Simulation summary

r²SCAN+rVV10 predicts that TiMoN [I41md, no. 109] (remark: doubtful: it includes the strain energy of another functional's geometry) has a formation energy of -0.97 eV/atom.
r2SCAN meta-GGA gives GeS2 [P21/c, no. 14] a mean electron effective mass of 0.75 m_e.
HSE06 hybrid DFT gives a cobalt-on-nickel substitution (CoNi) (5-fold site) in ScNi2Ge3 [Fmmm, no. 69] (1 of 8 replaced) (remark: doubtful: it includes the strain energy of another functional's geometry) a substitution energy of 0.85 eV.
HSE06 hybrid DFT gives the (010) surface of Mo2P3As [Cm] (9.4 Å film) (remark: doubtful: it includes the strain energy of another functional's geometry) a surface energy of 2.52 J/m2.
r²SCAN+D3(BJ)+SOC gives the neutral platinum self-interstitial (Pt_i) in SrZr2Pt2 [I4/mmm, no. 139] (25 atoms per supercell, pure elements as reference) (remark: doubtful: it includes the strain energy of another functional's geometry) a formation energy of -0.70 eV.
r2SCAN meta-GGA predicts that neutral yttrium on the magnesium site (YMg) in Mg3Y3PtCuZn [P3, no. 143] (27-atom simulation cell) has a mean outward shift of the defect site's first shell of neighbours of 0.072 Å and a largest shift of a host atom of 0.155 Å.
MS0 predicts that Ce4Pd8CuPtGa6 [I-42m, no. 121] (remark: doubtful: it includes the strain energy of another functional's geometry) has an energy of mixing from Ce2Pd4CuGa3 and Ce2Pd4PtGa3 in the P-4m2 structure of -13.39 meV/atom.
r2SCAN meta-GGA gives Mn substituting for Si in tetragonal SiS2 [I-42d] (1 in 8) a net spin moment of the cell of 3.001 μB and a largest spin moment on one atom of 3.208 μB.
r2SCAN meta-GGA predicts that a lead-on-silver substitution (PbAg) in YbAgSe2 [P212121, no. 19] (1 of 8 replaced) (remark: doubtful: two programs disagree under PBEsol) has a substitution energy of -0.81 eV.
DFT-LDA predicts that Au2InSn3 [P-6m2, no. 187] has a density of states within about 0.4 eV of the Fermi level of 0.449 states/eV per atom.
HSE06 hybrid DFT gives a zirconium-on-calcium substitution (ZrCa) in CaWO4 [C2/c, no. 15] (1 of 4 replaced) (remark: doubtful: the moment doesn't fit the electron count, so bands are partly filled on this k-mesh) a computed widest gap near the Fermi level of 3.076 eV, a computed gap between filled and empty levels of 0.000 eV, a net spin moment of the cell of 1.5 μB and a largest spin moment on one atom of 0.774 μB.
PET-MAD-S 1.6 (machine-learned potential) gives MgY2ZnCd3 [Cm] a formation energy of -0.33 eV/atom.
SevenNet-l3i5 (machine-learned potential) predicts that Nb5Ge [Cmmm, no. 65] (remark: doubtful: it relaxed to a cell whose proportions differ from the given one's by over 8%) has a lowest optical phonon at the zone centre (negative if imaginary) of 65.85 cm⁻¹.
r²SCAN+rVV10 predicts that scheelite-type SrCrO4 has a computed smallest direct gap of 2.769 eV.
DFT-LDA predicts that ZrPd2O6 [P-31m, no. 162] (remark: doubtful: it includes the strain energy of another functional's geometry) has a formation energy of -1.66 eV/atom.
PET-MAD-S 1.6 (machine-learned potential) predicts that the (010) Ba3Sc2Bi4 surface [C2/m, no. 12] (9.9 Å thick) has a surface energy of 0.66 J/m2.
BEEF-vdW predicts that the (0001) TaMo6 surface [R-3m, no. 166] (12.7 Å thick) (remark: doubtful: it includes the strain energy of another functional's geometry) has a surface energy of 3.32 J/m2.
DFT (PBEsol) predicts that BaYCo4P4 [P4/mmm] has a bulk modulus of 122 GPa.
v2-sregTM gives Ta2Rh [I4/mcm, no. 140] a density of states within about 0.2 eV of the Fermi level of 0.734 states/eV per atom.
r2SCAN meta-GGA predicts that the (100) surface of Sr2Zn3As2O2 [I4/mmm] (6.1 Å film) has an electron affinity of 3.32 eV.
r2SCAN meta-GGA predicts that a neutral missing selenium atom (VSe) in PtSeTe [P21/m, no. 11] (24-atom simulation cell) has a density of states within about 0.4 eV of the Fermi level of 0.345 states/eV per atom.
MS-B86bl predicts that the (010) Pd2In surface [Pnma, no. 62] (6.3 Å thick) has a density of states within about 0.2 eV of the Fermi level of 0.469 states/eV per atom.
DFT (PBEsol) predicts that Cs4ClF3 [Pm-3m, no. 221] has a mean electronic relative permittivity of 2.399, a long-wavelength refractive index (mean over directions) of 1.549 and a birefringence (extraordinary less ordinary index) of 0.000.
OFR2 predicts that Sc3Rh2In3 [P-62m, no. 189] has a density of states within about 0.4 eV of the Fermi level of 0.621 states/eV per atom.